PBE run on hexagonal tungsten monocarbide in P-6m2 finished: heat of formation = -0.22 eV atom⁻¹; vs experiment: formation enthalpy = -0.197 eV/atom (hexagonal)
PET-MAD-S 1.6 (machine-learned potential) run on Pd4Sb4SeTe3 in R3 finished: heat of formation = -0.38 eV atom⁻¹
PBE run on HfZr2TiSi4 in Pm finished: heat of formation = -0.85 eV atom⁻¹
r2SCAN run on rock-salt MgSe in Fm-3m finished: heat of formation = -1.46 eV atom⁻¹; vs experiment: formation enthalpy = -272 kJ/mol (NaCl type (B1), 298 K)
rev-vdW-DF2 run on orthorhombic GeS in Pnma, sheet, 1 layer finished: heat of formation = -0.27 eV atom⁻¹
AM05 run on K4O4Pb in P-1 finished: heat of formation = -1.38 eV atom⁻¹
MACE-MPA-0 (machine-learned potential) run on Hg2Mg5S4Se4Zn in Imm2 finished: heat of formation = -0.95 eV atom⁻¹
PET-OMat-S (machine-learned potential) run on BiCu2Sn in P-6m2 finished: heat of formation = 0.06 eV atom⁻¹
PET-OMat-S (machine-learned potential) run on TiNi2Al in Fm-3m finished: heat of formation = -0.63 eV atom⁻¹
TPSS run on Al3Ga2InP6 in P31m (remark: doubtful: it includes the strain energy of another functional's geometry) finished: heat of formation = -0.49 eV atom⁻¹
LDA+SOC run on BiSbTe3 in R3m, 2D slab, 1-layer (remark: doubtful: it includes the strain energy of another functional's geometry) finished: heat of formation = -0.07 eV atom⁻¹
PET-OMat-S (machine-learned potential) run on ordered Si0.375Ge0.625 in P-43m finished: heat of formation = 0.02 eV atom⁻¹